r2SCAN run on NaSnIrH6 (No. 156) (remark: without LO-TO splitting) finished: highest zone-center phonon frequency = 2078 cm⁻¹